MgBa₂H₆(0001) slab (P3̄m1) by r2SCAN+rVV10 -> VBM depth below vacuum 3.84 eV
Lu₂BaTe₄(100) slab (Pnma) by PBEsol -> VBM depth below vacuum 4.20 eV
In₂Sc₄O₉(011̄2) slab (P3̄c1) by r2SCAN -> VBM depth below vacuum 5.81 eV
Cr₇P₆O₂₄(001) slab (P1̄) by r2SCAN -> VBM depth below vacuum 4.52 eV
Ca₂MgC₃O₉(101̄0) slab (P31c) by r2SCAN -> VBM depth below vacuum 5.88 eV
NbTiAlO₆(010) slab (Pc) by r2SCAN -> VBM depth below vacuum 7.97 eV
rock-salt BaSe(100) slab by r2SCAN+rVV10 -> VBM depth below vacuum 4.47 eV [expt.: BaSe (cubic, Fm-3m): ionisation energy = 4.7 eV (298 K, photoelectric threshold)]
CsTaP₂O₈(001) slab (C2/m) by r2SCAN+rVV10 -> VBM depth below vacuum 5.75 eV
monoclinic AgSbS₂(101) slab (C2/c) by r2SCAN+rVV10 -> VBM depth below vacuum 5.17 eV
SnI₂Cl₂(001) slab (C2/c) by r2SCAN+rVV10 -> VBM depth below vacuum 7.09 eV
LiZnPS4 (I-4), (100) surface by r2SCAN -> VBM depth below vacuum 6.54 eV
Mg₂BaO₃(001) slab (C2/m) by r2SCAN -> VBM depth below vacuum 3.12 eV
NaGeN(112̄0) slab (P6₃mc) by r2SCAN -> VBM depth below vacuum 3.15 eV
AlSiCN (Pmm2), (100) surface by r2SCAN+rVV10 -> VBM depth below vacuum 4.35 eV
Ba3Al2O5F2 (I4/mmm), (001) surface by r2SCAN -> VBM depth below vacuum 3.35 eV
NiK₂H₅(111) slab (P4/mmm) by r2SCAN -> VBM depth below vacuum 2.80 eV
defect zinc-blende Si₃P₄(100) slab by r2SCAN -> VBM depth below vacuum 5.34 eV
chalcopyrite CuGaSe2 (I-42d), (110) surface by r2SCAN+rVV10 -> VBM depth below vacuum 5.30 eV
MnB₂F₈(001) slab (Pnma) by r2SCAN+U -> VBM depth below vacuum 9.06 eV
Rb3AuPb4 (Pmmn), (110) surface by r2SCAN -> VBM depth below vacuum 2.29 eV
P₄Se₅(100) slab (Pna2₁) by r2SCAN+D4 -> VBM depth below vacuum 5.87 eV
Mg₂Rb₂S₃(001) slab (C2/m) by r2SCAN -> VBM depth below vacuum 3.32 eV
Ca2GeSiN4 (I-42m), (110) surface by r2SCAN -> VBM depth below vacuum 1.75 eV
SrReO4 (Pbcn), (111) surface by r2SCAN -> VBM depth below vacuum 3.94 eV
Mg₂BaSb₂(101̄1) slab (P3̄m1) by r2SCAN -> VBM depth below vacuum 3.90 eV
K2LiAlH6 (R-3m), (01-12) surface by r2SCAN -> VBM depth below vacuum 3.48 eV
Bi₂LaO₄Cl(100) slab (P2₁/c) by r2SCAN -> VBM depth below vacuum 6.64 eV
LiCdPS4 (I-4), (100) surface by r2SCAN -> VBM depth below vacuum 6.57 eV
ilmenite-type LiAsO₃(0001) slab (R3̄) by r2SCAN+rVV10 -> VBM depth below vacuum 6.71 eV
In2SnS (I-42d), (110) surface by r2SCAN -> VBM depth below vacuum 4.75 eV
Mn2Te3O8 (C2/c), (110) surface by r2SCAN+U -> VBM depth below vacuum 5.40 eV
NiTeO₃(001) slab (Pnma) by r2SCAN+U -> VBM depth below vacuum 5.94 eV